First-principles data

1. reaction Ru(cymene)(chd)* → Ru(chd)* + cymene* on Ru(10-15) precovered with 0.6 cymene per nm², 1.69 nm² cell, chd: 1,3-cyclohexadiene, cymene: p-cymene: RPBE//rev-vdW-DF2 (remark: the barrier may be far too high, as the path may not begin at the reactant's lowest pose; the search may have missed a lower arrangement of the layer; the clean surface was searched harder than the layer) energy of the transition state less that on the clean surface, both relative to the gas 1.31 eV